First-principles data

Within PBEsol, Ba2TlPCl2 in P-6m2 (-1.5% uniaxial strain along [1-100]) (remark: without LO-TO splitting) is found to have a highest zone-center phonon frequency of 250 cm-1.
CuHf in Pm-3m was studied in LDA (remark: without LO-TO splitting), where its highest zone-center phonon frequency equals 150 cm-1.
Within PET-OMat-S (machine-learned potential), V5S6 in P-31c (remark: without LO-TO splitting) is found to have a highest zone-center phonon frequency of 379 cm-1.
Within SevenNet-0 (machine-learned potential), Pb4Sn3Te7 in R3m (remark: without LO-TO splitting) is found to have a highest zone-center phonon frequency of 139 cm-1.
Within PBEsol, PdSiSe in Pca21 (remark: without LO-TO splitting) is found to have a highest zone-center phonon frequency of 379 cm-1.
Fe2Pd3Pt2Ni in Pmm2 was studied in MACE-MPA-0 (machine-learned potential) (remark: without LO-TO splitting), where its highest zone-center phonon frequency equals 240 cm-1.
ZrCo5 in P6/mmm was studied in PBEsol (remark: without LO-TO splitting), where its highest zone-center phonon frequency equals 343 cm-1.
C11H15CuCl2N2O2 in P1 (under an applied pressure of 1 GPa) was studied in r²SCAN+D3(BJ) (remark: without LO-TO splitting), where its highest zone-center phonon frequency equals 3539 cm-1.
ZrFeNi6 in P4/mmm was studied in EAM (force field) (remark: without LO-TO splitting), where its highest zone-center phonon frequency equals 333 cm-1.
Within PET-OMat-S (machine-learned potential), Ba2Pd6SiAs in R-3m (remark: without LO-TO splitting) is found to have a highest zone-center phonon frequency of 398 cm-1.
Within PBEsol, HfFeCoIn in F-43m (on the lattice of TiFeCoIn) (remark: without LO-TO splitting) is found to have a highest zone-center phonon frequency of 268 cm-1.
Within r²SCAN, UMo4C4 in I4/m (remark: without LO-TO splitting) is found to have a highest zone-center phonon frequency of 686 cm-1.
Within SevenNet-0 (machine-learned potential), B2 W0.5Mo0.5 in Pm-3m ((001)-plane biaxial strain: +2%, cell clamped out of plane) (remark: without LO-TO splitting) is found to have a highest zone-center phonon frequency of 67 cm-1.
CsNa2TaSe3O in Cm was studied in SevenNet-0+D3(BJ) (machine-learned potential) (remark: without LO-TO splitting), where its highest zone-center phonon frequency equals 783 cm-1.
Within PET-OMat-S (machine-learned potential), TaNi3Ge2 in P63/mmc (remark: without LO-TO splitting) is found to have a highest zone-center phonon frequency of 261 cm-1.
BaAg2ZnSn in Imm2 was studied in PBEsol (remark: without LO-TO splitting), where its highest zone-center phonon frequency equals 168 cm-1.